Computed values

formula	space group	case	theory	remark	result
SnPb₂SSe₂	P3̄m1	-	PET-OMat-S (machine-learned potential)	-	volume 28 Å3/atom
TiSi4TaC6	P3m1	-	r2SCAN+SOC	doubtful: the average over energy may be far from the value at the Fermi level itself, and can even change the other way	DOS near E_F (about ±0.4 eV) 0.163 states/eV per atom
φ-In₂Ag	-	-	DFT-PBEsol	-	formation energy -0.1 eV atom⁻¹
PbHf₂GeO₈	Cmm2	-	DFT-PBEsol	-	aggregate shear-wave velocity V_S 3.208 km/s; θ_D^el 465.0 K
Ru₄VTi₃	Im3̄m	-	DFT-r2SCAN	-	B_0 240 GPa
AlNi₂Pd	P4/mmm	at 7.5 GPa	DFT-HSE06	-	lowest Γ-point phonon frequency excluding acoustic modes (imaginary reported as negative) 164.4 1/cm
Hf₄CN₃	P3̄m1	-	DFT-r2SCAN	-	formation energy -1.6 eV atom⁻¹
3R-TaS₂	R3m	-2% biaxial strain in the (0001) plane	r2SCAN+D3(BJ)	-	relative change in the (0001) interplanar spacing 0.441 %
Al₃Ga₂As₅	Cm	-2.4% uniaxial strain along [100], other dimensions held	DFT-HSE06	-	lowest Γ-point phonon frequency excluding acoustic modes (imaginary reported as negative) 74.71 1/cm
HfGeO₄	I4̄m2	-	DFT-PBEsol	-	low-frequency dielectric constant 13
NaN3	C2/m	-	DD-PBE0	-	calculated E_gap 7.4 eV
AlB2-type ScB₂	-	-	DFT (LDA)	-	DOS near E_F (about ±0.4 eV) 0.305 states/eV per atom
ZnInGaSe3Te	P1	-	DFT-PBEsol	-	volume 27 Å3/atom
Li2BaCaP2	P-3m1	-	DFT (LDA)	-	B_0 52 GPa
TiSiC2	R3m	-1% uniaxial strain along [0001]	SOGGA	-	calculated lowest direct band-gap energy E_dir 1.375 eV
Ga₃InP₂As₂	P3m1	at 2 GPa	DFT-r2SCAN	-	volume 22 Å3/atom
Mg6ZnCd3	Cm	-	DFT-r2SCAN	-	mean bond length at the Zn site for 10-fold coordination 2.919 Å; mean bond length at the Cd site for 10-fold coordination 2.974 Å
Ca3GaO	Pm-3m	-0.8% biaxial strain in the (001) plane	DFT-PBEsol	-	DOS near E_F (about ±0.2 eV) 0.730 states/eV per atom
SnAu₂Ba₂	Immm	-1.5% biaxial strain in the (100) plane	DFT-r2SCAN	-	volume 30 Å3/atom
Mg₂Ag₂Sr₃P₄	P3̄m1	-1% biaxial strain in the (10-10) plane	DFT-r2SCAN	without LO-TO splitting	highest Γ-point phonon frequency 350 1/cm
Zr5V	C2/m	-	DFT-r2SCAN	-	crystal density 6.530 g/cm³; average nearest-neighbor distance 2.870 Å; unit-cell parameter a 11.02 Å; lattice constant b 3.439 Å; cell length c 7.223 Å; β (conventional cell) 109.6 °
HgCs₂GeSe₄	I4̄2m	-1.2% uniaxial strain along [110]	r2SCAN+rVV10+SOC	-	calculated E_gap 1.7 eV
Ag₆SrF₈	R3̄	-	DFT-PBEsol	-	hole effective mass (harmonic mean over directions) 4.192 m0; G_VRH 10.70 GPa; Hill-averaged Young's modulus 30.30 GPa; C11 69.74 GPa; C12 47.50 GPa
Mg₅S₃Se₂	I4̄m2	-	DFT-PBEsol	-	calculated E_gap 2.8 eV